DFT results

Formula  Symmetry  Functional  Electron effective mass m_n* (density of states) [m_0]  N_C (300 K) [cm^-3]  ΔE to next CB [eV]  Effective mass of holes [m_0]  Effective hole mass for density of states calculations [m_0]  Valence-band effective DOS at 300 K [cm^-3]
MgZrTeO6  P-31c  r2SCAN meta-GGA  0.78  1.7e+19  0.05  3.7  14  1.3e+21